When ThNa₂Sb₂ in P-3m1 is calculated with PBEsol, the lowest optical phonon frequency at Γ (imaginary shown as negative) is 93.01 cm⁻¹.
When ordered Sn₀.₁Ge₀.₉ in Cm is calculated with MACE-MPA-0 (machine-learned potential), the lowest optical phonon frequency at Γ (imaginary shown as negative) is 64.49 cm⁻¹.
When Al₂CuCo₃ in P4mm is calculated with PBEsol, the lowest optical phonon frequency at Γ (imaginary shown as negative) is 140.3 cm⁻¹.
We ran WC on NiFe₂Hf₃ in P4/mmm and found that its lowest optical phonon frequency at Γ (imaginary shown as negative) is 63.60 cm⁻¹.
We ran PBEsol on ordered Na₀.₅Cs₀.₅TaS₂ in P-3m1 and found that its lowest optical phonon frequency at Γ (imaginary shown as negative) is 40.32 cm⁻¹.
When ZrZn₆O₈ in Fm-3m is calculated with MACE-MPA-0 (machine-learned potential), the lowest optical phonon frequency at Γ (imaginary shown as negative) is 52.24 cm⁻¹.
We ran PET-OMat-S (machine-learned potential) on Nb5Cr in Cmmm (at 5 GPa) and found that its lowest optical phonon frequency at Γ (imaginary shown as negative) is 122.8 cm⁻¹.
We ran PBEsol on NbTaGe in Fmmm (+1% uniaxial strain along [001]) and found that its lowest optical phonon frequency at Γ (imaginary shown as negative) is 88.67 cm⁻¹.